First-principles data

Calculations on the ScZrIn(100) surface in I4mm, #107 (6.6 Å film) with HSE (remark: doubtful: it includes the strain energy of another functional's geometry) yield a surface energy γ of 1.55 J/m^2. Calculations on the MnGa₂O₄(010) surface in C2/m, #12 (6.0 Å film) with GGA-PBEsol (remark: not the ground state) yield a surface energy γ of 0.91 J/m^2. With OFR2, we obtain for the neutral Si self-interstitial in Sc₂Pt₃CuSi₄ in P4̄m2, #115 (40-atom cell) a N(E) within ~0.4 eV of EF of 0.357 states/eV per atom. With r2SCAN+D3(BJ), we obtain for Ga₆Se₅S in Cm, #8 an a of 19.29 Å, a lattice parameter b of 3.727 Å, a lattice parameter c of 9.085 Å, a ρ of 4.862 g/cm3, a mean nearest-neighbour (NN) spacing of 2.417 Å and a lattice angle β of the conventional cell of 117.9 deg.